At the DFT (PBE) level, ordered Si$_{0.5}$Ge$_{0.5}$O$_{2}$ [P2$_{1}$, no. 4] shows a volume per atom of 16.1 Å³ per atom.

According to PBE+D3, ZnIn2Se4 [Aem2] (remark: doubtful: it includes the strain energy of another functional's geometry) has a total energy with respect to the I$\bar{4}$-ordered phase of 13.48 meV atom⁻¹.

At the HSE06@PBE level, ordered Sn$_{0.5}$Ge$_{0.5}$N [Ima2, no. 46] shows a calculated minimum vertical band gap of 2.043 eV.

According to DFT-LDA, CuScO2 [R3m] has an enthalpy of formation of -2.41 eV per atom.

According to AM05, MgZnO2 [R3m] has a lowest Γ-point phonon frequency excluding acoustic modes (imaginary reported as negative) of 106.6 cm⁻¹.

At the DFT (r2SCAN) level, PtNi3GeSi3 [Pm] shows a N(E) within ~0.2 eV of E$_{F}$ of 0.287 states/eV per atom.

At the DFT (r2SCAN) level, WO$_{3}$ [P4/nmm, no. 129] (-1.6% (001) biaxial strain) shows an E$_{strain}$ of 10.49 meV atom⁻¹ and an average in-plane stress (tensile positive) of -7.181 GPa.

At the DFT-LDA level, an atomically thin sheet of ordered Mo$_{0.75}$W$_{0.25}$S$_{2}$ shows an ionization potential (IP) of 6.12 eV.

According to DFT (PBE), LiH$_{2}$OCl [Cmcm, no. 63] (+1.5% equibiaxial strain in (100), other strain components zero) has an average distance from each atom to its closest neighbor of 1.453 Å, a minimum first-shell distance around Li of 2.047 Å and a d$_{max}$ from Li to its first coordination shell of 2.087 Å.

According to optB88-vdW, TaW$_{2}$N$_{3}$ [R32, no. 155] (at the lattice parameters of TaNb$_{2}$N$_{3}$) has a N(E) within ~0.2 eV of E$_{F}$ of 0.500 states/eV per atom.

According to DFT (PBEsol), Sc$_{2}$RuFeO$_{6}$ [Pmm2, no. 25] has a magnetic moment of 0.34 μ_B/atom.

According to DFT (PBEsol), TaNb$_{2}$VO$_{10}$ [P$\bar{4}$, no. 81] has an enthalpy of formation of -2.64 eV per atom.

According to DFT-LDA, an atomically thin sheet of As (+2% in-plane uniaxial strain perpendicular to the shortest lattice vector) (remark: doubtful: the gap is so narrow that the bands may be crossed or inverted) has a calculated minimum vertical band gap of 0.197 eV.

At the hybrid DFT (HSE06) level, Ni2P2S3Se3 [R3] shows a calculated minimum vertical band gap of 2.614 eV and a largest local magnetic moment (spin contribution) of 1.469 μ_B.

According to DFT (PBE), B2 NbRu [Pm$\bar{3}$m, no. 221] has a mass per unit volume of 10.10 g/cm^3, an average distance from each atom to its closest neighbor of 2.746 Å, an a-axis lattice constant of 3.171 Å and a Nb-site bond length averaged over the 8 nearest neighbours of 2.746 Å. In the lab, NbRu (Pm-3m) shows a = 3.176 Å (β austenite, B2, high-temperature phase).

According to DFT (PBEsol), an atomically thin sheet of CoBr$_{2}$ (biaxial in-plane strain ε = +3%) has an ionization potential (IP) of 5.93 eV.